DFT results

InGaZnO4 (P2/m), Hf on In's site next to a vacancy of Zn, Ga and Zn ordered in rows, charge 0, spin 1/2, on the In site with 6 O at a mean 2.19 Å, about C1 symmetry, nucleus: O with 1 Hf at 2.00 Å and 2 In at 2.11 Å, 3.06 Å from the atom with the most spin by PBEsol on HSE06 geometries (remark: this charge is never the stable one; the sign means little, as η is near 1) → nuclear quadrupole coupling constant of ¹⁷O 2.20 MHz
clean Rh(111), surface Rh atom (bonded to 9 Rh, and to C of the adsorbate; level with the adsorbate-free surface's top heavy atom; one of 3 alike) beside reacted ZnMe2 (split into CH3Zn (on Rh) and CH3 (on Rh)), adsorbate coverage of 1.01 per nm² by r²SCAN on r²SCAN+rVV10 geometries (remark: other products may be lower) → ground-state Bader charge of Rh 0.05 e, Rh Bader charge (core-hole state, incl. hole charge) -0.07 e
gadolinium-doped HfO$_2$, monoclinic P21/c polymorph, 12.5% cation-site substitution, 3.12% of O sites vacant as compensation, epitaxially strained to the (001) plane of the polar phase at +2% biaxial strain, in its own lowest-energy orientation, single Hf$_{28}$Gd$_4$O$_{62}$ SQS by LDA (remark: not checked against measurements) → average clamped static dielectric constant 17.4, static permittivity normal to the film at fixed strain, with its long axis in the film's plane and its twofold axis in the film's plane 19.5, tr(ε$_∞$)/3 4.86, lowest principal clamped static permittivity ε^S 15.1, intermediate principal value of the clamped static dielectric tensor 17.6, largest principal static relative permittivity ε^S 19.5
gas-phase RhCl(CO)$_2$···Zn(C$_2$H$_5$)$_2$ adduct formed prior to ligand exchange to Rh(C$_2$H$_5$)(CO)$_2$ and Zn(C$_2$H$_5$)Cl, 2S+1 = 1 by ωB97X-D3(BJ) → entropy minus the summed entropies of the isolated reactants, all at 1 bar and 298 K -191.6 J/(mol K), Rh–C distance for the extra bond between the two reactants 2.43 Å, Mayer bond order of the additional Rh–C bond between the two reactants 0.22, rhodium–hydrogen interatomic distance (shorter additional reactant–reactant bond) 2.04 Å, Mayer bond order of the shorter additional Rh-H bond between the two reactants 0.16, r(Rh-H) for the longer additional inter-reactant bond 2.05 Å
reaction LaCl$_2$I(g) + e⁻ → LaClI⁻(g) + Cl(g) by CCSD(T)//ωB97X-D3(BJ) (remark: not checked against measurements) → E$_{th}$ (thermochemical, 0 K) 3.72 eV
NH$_2$ adsorbate on monoclinic HfO$_2$(001) bearing 7.6 bridging F per nm² from fluorination, coverage 0.95 × 10¹⁴ cm⁻², molecular state by HSE06-D3//r²SCAN+rVV10 (remark: not checked against measurements; one of several forms of this termination; the surface is metastable, as it has a lower form) → energy of adsorption, negative when adsorption is favorable -1.28 eV
the reaction SiCl3N(CH3)2* → N(CH3)2* + SiCl3* on Si-terminated MnP-type RhSi(011) (axes b < a < c) by harmonic transition-state theory on RPBE//rev-vdW-DF2 (remark: further bonds break past the saddle; the reactant is unbound in this method, so this means little) → log10 of the forward rate coefficient in s⁻¹ at 200 °C 4.7, log10 of the forward rate coefficient in s⁻¹ at 300 °C 6.0, log10 of the forward rate coefficient in s⁻¹ at 400 °C 7.0
In-Ga-Zn oxide (amorphous, 2:1:1 metal atomic ratio), In atom (bonded to 5 O; 2.65 Å from the defect) at interstitial H (charge +1; as a hydroxyl; nearest metals In at 2.6 Å, In at 2.7 Å, In at 2.7 Å, Zn at 2.8 Å and Ga at 3.2 Å) by HSE06 on r²SCAN geometries (remark: such values missed their lab check, which had only other elements; a learned potential made the glass) → nuclear quadrupole interaction constant C_Q(¹¹⁵In) -109 MHz